Cu6AgCa7O12Cl4 in P1, No. 1 | r2SCAN+rVV10 | magnetic moment per atom 0.02 μB per atom
Mo3As in P4/nmm, No. 129, (001)-oriented surface | r²SCAN | surface energy 0.25 J/m^2